With r²SCAN, we obtain for Pd₇Ni₅ in C2/m a magnetic moment of 0.57 μB per atom.

With LDA, we obtain for a (100) slab of NiFe in P4/nmm (film thickness 7.3 Å) a magnetic moment of 1.59 μB per atom.